Calculated properties

- AlOs (No. 221), freestanding nanowire (growth direction [111], diameter 0.45 nm), 6 atoms/cell, cell formula Al$_3$Os$_3$, competing magnetic solution, m$_{max}$ = 0.25 μ_B, Σm_i = 0.46 μ_B: DFT-r2SCAN energy per 6-atom cell relative to the nonmagnetic state -0.007 eV